DFT results

B2AsBi in P-4m2 by r2SCAN meta-GGA -> Voigt–Reuss–Hill shear modulus 91.63 GPa, isotropic Young's modulus in the Voigt–Reuss–Hill (VRH) scheme 213.3 GPa, elastic stiffness constant C11 241.8 GPa, elastic stiffness constant C12 17.16 GPa, elastic stiffness constant C13 56.10 GPa
MgZn2N2 in P-3m1, +2% biaxial strain in the (0001) plane, other dimensions held by sX-LDA -> calculated lowest direct band-gap energy E_dir 1.075 eV
Y3Zn2Si in P4/mmm, on the lattice of Y3Zn2Ga by DFT (PBEsol) -> softest optical mode frequency at q = 0 (negative if unstable) 66.38 1/cm
Y3Pt2Zn in P4/mmm, on the lattice of Y3Co2Zn by HSE06 hybrid DFT (remark: without LO-TO splitting) -> highest optical phonon frequency at Γ 193 1/cm
V7Pt in I4/mmm by r2SCAN meta-GGA -> formation enthalpy -0.27 eV atom⁻¹
Sc2RhPd in P4/mmm by r2SCAN meta-GGA (remark: without LO-TO splitting) -> highest optical phonon frequency at Γ 288 1/cm
TiGeSi2O8 in Immm, -1.6% biaxial strain in the (001) plane by r2SCAN meta-GGA -> static k value 19.4
MoCu2Al in Cmmm by r2SCAN meta-GGA -> DOS within ~0.4 eV of EF 0.282 states/eV per atom, highest phonon frequency at q = 0 for the cell used in the calculation 373.5 1/cm
GaP3 in R-3m by r2SCAN meta-GGA -> DOS within ~0.2 eV of EF 0.117 states/eV per atom
AgMg5 in P-62m by HSE06 hybrid DFT -> calculated band-gap energy 0.00 eV
PdSnF6 in R-3, +0.75% biaxial strain in the (0001) plane by mBEEF -> DOS within ~0.2 eV of EF 0.776 states/eV per atom, E_strain -0.244 meV/atom, average in-plane stress (tensile positive) 0.136 GPa
CoPd7 in Fm-3m by BLYP -> spin polarisation near the Fermi level -48.80 %, largest atomic spin magnetic moment 2.114 μB
SrPb2F6 in Immm by N12 -> calculated band-gap energy 4.87 eV
Be2Ge2P3As in C2 by DFT (PBEsol) -> mean atomic volume 17.8 Å3/atom
BaIn2 in Imma, -0.75% biaxial strain in the (001) plane by HSE06 hybrid DFT -> mean atomic volume 32.3 Å3/atom
Sc4Se3SCl4 in Fmm2, +1% biaxial strain in the (001) plane by DD-RSH-CAM -> calculated band-gap energy 3.19 eV
Ta2Cu in P21/m by PET-MAD-S 1.6 (machine-learned potential) -> bulk modulus B0 165 GPa
RbK2NaBr4 in P2/m, -1.5% biaxial strain in the (001) plane by HSE06 hybrid DFT -> calculated lowest direct band-gap energy E_dir 5.341 eV
Co2SbAsSe2 in P21 by PET-MAD-S 1.6 (machine-learned potential) -> bulk modulus B0 117 GPa
Cd2GaAl2 in P2/m by vdW-DF-cx (remark: doubtful: it includes the strain energy of another functional's geometry) -> formation enthalpy 0.15 eV atom⁻¹
V in Pm-3n by LDA (VWN) -> DOS within ~0.2 eV of EF 1.437 states/eV per atom
Cs2MoOF5 in I4mm by HSE06 hybrid DFT -> calculated band-gap energy 3.34 eV
YAuS2 in C2/m by DFT (PBEsol) -> highest phonon frequency at q = 0 for the cell used in the calculation 406.1 1/cm
Ga7N2P4As in R3m by r2SCAN meta-GGA -> formation enthalpy -0.31 eV atom⁻¹
Ba3SrBi2O in Immm by r2SCAN meta-GGA -> electron band mass 0.20 m_0
Zr2Mo3N5 in P-6m2 by HSE06 hybrid DFT -> calculated band-gap energy 0.00 eV
FeNiSb in P-62m by HSE06 hybrid DFT (remark: not the ground state) -> mean atomic volume 16.1 Å3/atom
AsP3O4F4 in P1 by HSE06+D3(BJ) (remark: doubtful: it relaxed to a cell whose proportions differ from the given one's by over 8%) -> mean atomic volume 16.1 Å3/atom
IrSnS in P21/c by HSE12 -> calculated lowest direct band-gap energy E_dir 1.715 eV
ZrNbVN3 in P-3m1 by DFT (PBEsol) -> elastic stiffness constant C33 635.7 GPa, elastic stiffness constant C44 132.6 GPa, Hill-averaged Poisson ratio 0.271, polycrystalline longitudinal elastic wave velocity vl 8.358 km/s, vt (polycrystal) 4.685 km/s, ΘD (elastic) 716.6 K
RuCo2Ag in P3m1 by OFR2 -> mean atomic volume 12.9 Å3/atom
BaAl2Cd2 in I4/mmm by HSE06 hybrid DFT -> mean atomic volume 26.1 Å3/atom